DFT results

Zn$_{3}$WO$_{6}$ (R3) by HSE06 -> calculated band gap 4.23 eV
LiZr$_{3}$P$_{4}$ (Cmmm) by PBEsol -> density 4.70 g/cm³, states at Fermi level 0.26 per eV per atom
TlSbS$_{2}$ (Cm) by r2SCAN+rVV10, averaged at 300 K -> mean hole mass 0.22 mₑ
Sc2S2BrCl (Pmm2) by rev-vdW-DF2 -> volume 24.1 Å³ per atom
MnP-type PtSi by r2SCAN, for the best-conducting or the mean polarisation -> energy of the lowest plasmon for the best-conducting or the mean polarisation 20.63 eV
Mg$_{2}$AlC (R$\bar{3}$m), no spin by r2SCAN+rVV10 -> formation energy -0.08 eV per atom
Tl$_{2}$BaSe$_{2}$ (R$\bar{3}$m) by optB88-vdW -> formation energy -1.11 eV per atom
Pb$_{3}$I$_{2}$Cl$_{4}$ (P$\bar{3}$m1) by r2SCAN+rVV10 -> static dielectric constant 19.3
ZrO$_{2}$ (P4$_{2}$/mnm), temperature: 300 by Boltzmann equation in PET-OMAD (on a structure that the potential relaxed and DFT didn't) -> free path beyond which half of the heat is carried at 300 K by the Boltzmann equation in a learned potential 21.9 nm
BaAuGaH$_{4}$ (P6$_{3}$mc) by r²SCAN -> volume 15.5 Å³ per atom
Ca$_{8}$Si$_{19}$O$_{40}$F$_{12}$ (P1) by r²SCAN -> static dielectric constant 6.0
marcasite-type OsP$_{2}$ by r²SCAN -> electronic permittivity 16.17, lowest optical vibration at Γ 157 cm⁻¹, highest vibration at Γ, with the longitudinal shift 538 cm⁻¹, polar coupling factor 1/ε∞ − 1/ε0 0.0254
LiPt$_{3}$Zn$_{2}$H (P4/mmm) by r²SCAN -> formation energy -0.57 eV per atom
Rb$_{2}$Ge$_{2}$O$_{5}$ (Cc) by the Bethe-Salpeter equation (on r2SCAN's bands, from G0W0's gap) -> calculated photon energy of the first bright exciton (counted from G0W0's gap) 5.07 eV
Ca$_{3}$SbN (P6$_{3}$/mmc) by r²SCAN -> density 3.67 g/cm³, energy above competing phases 11 meV/atom, cohesive energy 4.00 eV/atom
RbInH$_{2}$ (Cmcm) by r²SCAN -> volume 23.8 Å³ per atom